First-principles data

1. NbTi$_{3}$Hf$_{2}$C$_{2}$N$_{4}$ (P$\bar{3}$m1): DFT-PBEsol net magnetic moment μ 0.00 μ_B/atom
2. WBa$_{3}$O$_{6}$ (P2$_{1}$/c): r2SCAN+U net magnetic moment μ 0.00 μ_B/atom
3. In$_{5}$Tl$_{6}$AuCs$_{8}$ (C2/c): r2SCAN+rVV10 net magnetic moment μ 0.00 μ_B/atom
4. In$_{2}$ZnCu$_{2}$S$_{5}$ (Cm): hybrid DFT (HSE06) net magnetic moment μ 0.00 μ_B/atom
5. BaMg(TeO3)2 (Pnma): DFT (r2SCAN) net magnetic moment μ 0.00 μ_B/atom
6. FeRh3O6 (R3): r2SCAN+U net magnetic moment μ 0.00 μ_B/atom
7. SrPo$_{3}$ (I4/mmm): DFT (r2SCAN) (remark: the magnetic order is undecided) net magnetic moment μ 0.17 μ_B/atom
8. HgGaSi5As3 (P1): r2SCAN+rVV10 net magnetic moment μ 0.00 μ_B/atom
9. WTiO$_{5}$ (Cm): DFT (r2SCAN) net magnetic moment μ 0.00 μ_B/atom
10. Ta$_{2}$Pb$_{2}$O$_{7}$ (Cmc2$_{1}$): DFT (r2SCAN) net magnetic moment μ 0.00 μ_B/atom
11. Na3CrF6 (Ia-3): hybrid DFT (HSE06) (remark: the magnetic order is undecided) net magnetic moment μ 0.30 μ_B/atom
12. W$_{2}$Se$_{7}$ (P3): HSE06+D3 net magnetic moment μ 0.00 μ_B/atom